Simulation summary

gaseous SnBr4 was studied in PBE0-D3(BJ), where its d_Sn-Br (central atom-ligand bond) equals 2.445 Å, its intrinsic atomic orbital partial charge on the central tin equals 1.03 e and its central-atom Sn charge from Bader charge analysis equals 1.76 e.